Compound & Case & Functional & Result \\
\hline
polar orthorhombic (Pca21) ZrO2 with Ba on 6.25% of the cation sites and compensating vacancies on 3.12% of the O sites & (001) film at -2% biaxial strain, one quasi-random Zr30Ba2O62 cell & r2SCAN+rVV10 & volume per cation site 33.63 Å³; mean polar displacement of the anions from their fluorite sites 0.319 Å; mean in-plane stress (positive if tensile) -8.2 GPa \\
Ca/Zr co-substituted wurtzite AlN with cation-site fractions of 4.17% Ca and 4.17% Zr & zero pressure, single Al₄₄Ca₂Zr₂N₄₈ SQS realization, lowest switching path found with all atoms free to move independently, 48 f.u. & r2SCAN+rVV10 & volume per cation site (at the transition state) 21.99 Å³; c/a ratio (at the transition state) 1.603; computed band gap (at the transition state) 3.6 eV \\
polar orthorhombic (Pca21) HfO₂ with Ca on 3.12% of the cation sites and compensating vacancies on 1.56% of the O sites & film orientation (111), -1% biaxial strain, single quasi-random Hf₃₁CaO₆₃ supercell, lowest unconstrained path located for switching 32 formula units & r2SCAN+rVV10 & volume per cation site (at the transition state) 33.24 Å³; computed band gap (at the transition state) 4.2 eV \\
polar orthorhombic (Pca21) Hf0.5Zr0.5O2 with La on 6.25% of the cation sites and compensating vacancies on 1.56% of the O sites & (111) film at -2% biaxial strain, one quasi-random Hf15Zr15La2O63 cell, uniform polarization reversal through the tetragonal structure & r2SCAN+rVV10 & volume per cation site (at the transition state) 33.77 Å³; computed band gap (at the transition state) 4.0 eV \\
polar orthorhombic (Pca21) Hf0.5Zr0.5O2 with Y on 6.25% of the cation sites and compensating vacancies on 1.56% of the O sites & (001) film at +1% biaxial strain, one quasi-random Hf15Zr15Y2O63 cell & r2SCAN+rVV10 & volume per cation site 34.33 Å³; mean polar displacement of the anions from their fluorite sites 0.263 Å; mean in-plane stress (positive if tensile) 4.3 GPa \\
polar o-ZrO₂ with 6.25% of the cations replaced by Ge & (001) layer biaxially strained by -3%, one Zr₃₀Ge₂O₆₄ quasirandom cell, no configurational averaging & r2SCAN+rVV10 & volume per cation site 32.46 Å³; mean polar displacement of the anions from their fluorite sites 0.273 Å; mean in-plane stress (positive if tensile) -13.7 GPa \\
polar orthorhombic (Pca21) ZrO2 with Cr on 6.25% of the cation sites and compensating vacancies on 1.56% of the O sites & stress-free, one quasi-random Zr30Cr2O63 cell & r2SCAN+rVV10 & volume per cation site 33.66 Å³; mean polar displacement of the anions from their fluorite sites 0.261 Å; net spin moment of the cell (from a start with parallel spins) 6 μB \\
polar orthorhombic ZrO₂ with both Sn substitution (6.25% of cation sites) and uncompensated O-site vacancies (3.12% of O sites) & fully relaxed, single Zr₃₀Sn₂O₆₂ SQS & r2SCAN+rVV10 & volume per cation site 34.04 Å³; mean polar displacement of the anions from their fluorite sites 0.275 Å \\
nitrogen-doped t-ZrO₂ (P42/nmc), anion-site dopant fraction 3.12%, compensating oxygen-vacancy fraction 1.56% of O sites & clamping: polar-phase (111) plane at 0% biaxial strain, orientation: lowest in energy for this phase, cell: Zr₃₂O₆₁N₂ & r2SCAN+rVV10 & volume per cation site 33.64 Å³; mean in-plane stress (positive if tensile) 0.8 GPa \\
polar orthorhombic (Pca21) HfO₂ with Zn on 9.38% of the cation sites and compensating vacancies on 4.69% of the O sites & fully relaxed, single Hf₂₉Zn₃O₆₁ SQS & r2SCAN+rVV10 & volume per cation site 32.85 Å³; mean polar displacement of the anions from their fluorite sites 0.234 Å \\
zb-GaN:Ge with Ge on 18.8% of cation sites and compensating cation vacancies on 6.25% & fully relaxed, single Ga₃₆Ge₉N₄₈ SQS & r2SCAN+rVV10 & volume per cation site 22.40 Å³ \\
polar orthorhombic (Pca21) ZrO2 with Gd on 6.25% of the cation sites and compensating vacancies on 1.56% of the O sites & (001) film at +3% biaxial strain, one quasi-random Zr30Gd2O63 cell & r2SCAN+rVV10 & volume per cation site 35.87 Å³; mean polar displacement of the anions from their fluorite sites 0.226 Å; mean in-plane stress (positive if tensile) 10.6 GPa \\
polar orthorhombic (Pca21) Hf0.5Zr0.5O2 with V on 12.5% of the cation sites and compensating vacancies on 3.12% of the cation sites & stress-free, one quasi-random Zr14Hf13V4O64 cell & r2SCAN+rVV10 & volume per cation site 33.52 Å³; mean polar displacement of the anions from their fluorite sites 0.196 Å \\
polar orthorhombic (Pca21) HfO₂ with Sr on 3.12% of the cation sites and compensating vacancies on 1.56% of the O sites & (111) layer under equibiaxial strain of -2%, one Hf₃₁SrO₆₃ special quasi-random cell, domain-wall-free switching with interchange of spacer and polar sublayers & r2SCAN+rVV10 & volume per cation site (at the transition state) 33.33 Å³; computed band gap (at the transition state) 4.4 eV \\
wurtzite GaN with 50% Sc on the cation sublattice & (0001) layer biaxially strained by +1%, one Ga₂₄Sc₂₄N₄₈ quasirandom cell, no configurational averaging & r2SCAN+rVV10 & volume per cation site 25.30 Å³; c/a ratio 1.465; mean internal parameter u 0.4086; mean in-plane stress (positive if tensile) 1.7 GPa \\
wurtzite Al0.83Sc0.17N with Ga on 8.33% of the cation sites & stress-free, one quasi-random Al36Sc8Ga4N48 cell & r2SCAN+rVV10 & volume per cation site 22.05 Å³; c/a ratio 1.577; mean internal parameter u 0.3860 \\